Calculated properties

Formula; Symmetry; Case; Method; Remark; Result
MgZn2O3; P2_1; neutral vacant Mg site (VMg), 24-atom cell; DFT (PBE); -; "net magnetic moment of the simulation cell (spin only) 1.998 μ_B; maximum local spin moment 0.336 μ_B"
alpha-BeCl2; Ibam; Te-for-Cl substitution (TeCl), 25% Te; rev-vdW-DF2; -; "net magnetic moment of the simulation cell (spin only) 1 μ_B; maximum local spin moment 0.455 μ_B"
MnCr2S4; I4_1/amd; In-for-Mn substitution (InMn), 1 in 4; r2SCAN+rVV10; doubtful: the moment doesn't fit the electron count, so bands are partly filled on this k-mesh; "net magnetic moment of the simulation cell (spin only) 9.889 μ_B; maximum local spin moment 4.254 μ_B"
ordered LiTa0.5Nb0.5O3; R-3; Hf-for-Nb substitution (HfNb), 1 in 4; HSE06 hybrid DFT; doubtful; net magnetic moment of the simulation cell (spin only) 1 μ_B
SnSeO4; Pnma; In-for-Sn substitution (InSn), 1 in 4; BLYP; -; "net magnetic moment of the simulation cell (spin only) 0.995 μ_B; maximum local spin moment 0.558 μ_B"
Na2NiTiO4; P2/m; neutral vacant Na site (VNa) (site 1 of 2), 32-atom cell; DFT (PBE); -; net magnetic moment of the simulation cell (spin only) 7 μ_B
NaLiAsPN4; I-4; C-for-N substitution (CN), 1 in 16; DFT (PBEsol); -; "net magnetic moment of the simulation cell (spin only) 1 μ_B; maximum local spin moment 0.338 μ_B"
SnGe13Si2; P3m1; In substituting for Ge (site 8 of 13), 1 in 39; DFT (PBE); doubtful; "net magnetic moment of the simulation cell (spin only) 0.135 μ_B; maximum local spin moment 0.008 μ_B"